| Compound | Space group | System | Method | Result | lab value |
|---|---|---|---|---|---|
| Mg5Fe3H20 | I-4, #82 | - | r2SCAN | mass density 2.61 g cm⁻³; energy relative to competing phases 44 meV/atom; cohesive energy of the solid 2.69 eV per atom | - |
| LaAg3Zn5 | Pnma, #62 | treated as non-magnetic | r2SCAN | mass density 7.92 g cm⁻³; cohesive energy of the solid 2.38 eV per atom; N(EF) 0.468 per eV per atom | - |
| MgZn2Be2Te5 | P3m1, #156 | - | r²SCAN+rVV10 | mass density 5.21 g cm⁻³; energy relative to competing phases 67 meV/atom; cohesive energy of the solid 3.08 eV per atom | - |
| PbMnGeO4 | Pnma | - | r²SCAN+U+rVV10 | mass density 6.89 g cm⁻³ | - |
| YNb3C3 | Cm, #8 | - | PBEsol | mass density 7.15 g cm⁻³; N(EF) 0.22 per eV per atom | - |
| BiCuTiO4 | P4mm, #99 | - | r²SCAN+rVV10 | mass density 5.95 g cm⁻³; energy relative to competing phases 160 meV/atom; cohesive energy of the solid 5.20 eV per atom | - |
| TiO2 (titanium dioxide) | C2/c, #15 | - | r2SCAN | mass density 2.74 g cm⁻³; energy relative to competing phases 128 meV/atom; cohesive energy of the solid 6.65 eV per atom | TiO2 (phase not stated): cohesive energy = 1913 kJ/mol (atomisation enthalpy at 298 K); TiO2 (tetragonal): density = 4.26 g/cm³ (colourless tetragonal form) |
| Y2TiAl | P4/nmm | - | r2SCAN | mass density 4.06 g cm⁻³; energy relative to competing phases 104 meV/atom; cohesive energy of the solid 4.29 eV per atom; N(EF) 0.88 per eV per atom | - |
| TaB6 | R-3m, #166 | treated as non-magnetic | r2SCAN | mass density 7.13 g cm⁻³; cohesive energy of the solid 6.64 eV per atom; N(EF) 0.126 per eV per atom | - |
| CoSbO2(PO4) | P21/c | - | r²SCAN+U+rVV10 | mass density 5.04 g cm⁻³; energy relative to competing phases 58 meV/atom | - |
| TaVNi4 | P4/mmm, #123 | - | r2SCAN | mass density 10.64 g cm⁻³; energy relative to competing phases 59 meV/atom; cohesive energy of the solid 5.44 eV per atom; N(EF) 0.44 per eV per atom | - |
| MgPdC | P1 | - | r2SCAN | mass density 5.87 g cm⁻³; energy relative to competing phases 56 meV/atom; cohesive energy of the solid 4.90 eV per atom; N(EF) 0.26 per eV per atom | - |
| Ca2SiO4 | Pc | - | r2SCAN | mass density 2.92 g cm⁻³; energy relative to competing phases 297 meV/atom; cohesive energy of the solid 5.92 eV per atom | Ca2SiO4 (larnite, β, P21/c): density = 3.338 g/cm³ (298 K, X-ray diffraction) |
| Fe2AlSn | P-3m1, #164 | - | r2SCAN | mass density 6.60 g cm⁻³; energy relative to competing phases 61 meV/atom; cohesive energy of the solid 4.15 eV per atom; N(EF) 0.41 per eV per atom | - |
| YIn3O3 | I4132, #214 | - | r2SCAN | mass density 6.26 g cm⁻³; energy relative to competing phases 328 meV/atom; cohesive energy of the solid 4.55 eV per atom; N(EF) 0.01 per eV per atom | - |
| NaMnVO4 | Pnma, #62 | - | r²SCAN+U+rVV10 | mass density 3.75 g cm⁻³; energy relative to competing phases -17 meV/atom | - |
| Nb2V5MnSiB4 | Imm2 | no spin | r2SCAN | mass density 6.48 g cm⁻³; cohesive energy of the solid 5.84 eV per atom; N(EF) 0.701 per eV per atom | - |
| In3WO6 | Ia-3d | - | r2SCAN | mass density 7.02 g cm⁻³; energy relative to competing phases 226 meV/atom; cohesive energy of the solid 4.86 eV per atom; N(EF) 0.03 per eV per atom | - |
| Hf2Si3Bi2 | I4/mmm | - | r²SCAN+rVV10 | mass density 9.92 g cm⁻³; energy relative to competing phases 349 meV/atom; cohesive energy of the solid 4.86 eV per atom; N(EF) 0.21 per eV per atom | - |
| Mo3PtP5 | Pnma, #62 | treated as non-magnetic | r²SCAN+rVV10 | mass density 7.34 g cm⁻³; cohesive energy of the solid 5.03 eV per atom; N(EF) 0.389 per eV per atom | - |
| NaCdInBi2 | P2/m, #10 | - | r²SCAN+rVV10 | mass density 7.19 g cm⁻³; energy relative to competing phases 23 meV/atom; cohesive energy of the solid 2.23 eV per atom; N(EF) 0.08 per eV per atom | - |
| ZrTa2Zn | P4mm, #99 | - | r2SCAN | mass density 11.82 g cm⁻³; energy relative to competing phases 25 meV/atom; cohesive energy of the solid 5.91 eV per atom; N(EF) 0.76 per eV per atom | - |
| TaNb2O5 | P21/m, #11 | - | r2SCAN | mass density 8.30 g cm⁻³; energy relative to competing phases 70 meV/atom; cohesive energy of the solid 7.04 eV per atom; N(EF) 0.17 per eV per atom | - |
| In3AlO6 | P-1 | no spin | r²SCAN+U | mass density 6.59 g cm⁻³ | - |
| K4CdAsP | I4mm, #107 | - | r2SCAN | mass density 2.62 g cm⁻³; energy relative to competing phases 103 meV/atom; cohesive energy of the solid 1.94 eV per atom | - |
| FeCo2B | Pnma | - | revTPSS | mass density 8.31 g cm⁻³; N(EF) 0.96 per eV per atom | - |
| Au2Sc2SnS4 | Pm, #6 | - | r²SCAN+rVV10 | mass density 6.26 g cm⁻³; energy relative to competing phases 153 meV/atom; cohesive energy of the solid 4.73 eV per atom; N(EF) 0.13 per eV per atom | - |
| K2SrTe2 | P-3m1, #164 | - | r²SCAN+rVV10 | mass density 3.49 g cm⁻³; energy relative to competing phases 83 meV/atom; cohesive energy of the solid 3.22 eV per atom | - |
| MoNi4P | Cmcm, #63 | - | r2SCAN | mass density 8.78 g cm⁻³; energy relative to competing phases 78 meV/atom; cohesive energy of the solid 4.84 eV per atom; N(EF) 0.99 per eV per atom | - |
| Sn5Si | C2/m, #12 | - | r2SCAN | mass density 5.32 g cm⁻³; energy relative to competing phases 65 meV/atom; cohesive energy of the solid 3.43 eV per atom; N(EF) 0.01 per eV per atom | - |
| Rb3SbTe4 | R3c | - | r²SCAN+rVV10 | mass density 4.44 g cm⁻³; energy relative to competing phases 21 meV/atom; cohesive energy of the solid 2.73 eV per atom | - |
| Cu3Ge2Sb5 | I-4m2, #119 | - | r²SCAN+rVV10 | mass density 6.12 g cm⁻³; energy relative to competing phases 172 meV/atom; cohesive energy of the solid 3.28 eV per atom; N(EF) 0.41 per eV per atom | - |